Q: What does PBE give for SnSi5C6 (Cm) (-3% biaxial strain in the (001) plane)?
A: The orientationally averaged effective hole mass (harmonic average) is 0.507 m0, the energy relative to the unstrained structure is 34.75 meV/atom and the average in-plane stress (σxx + σyy)/2 (tensile > 0) is -17.33 GPa.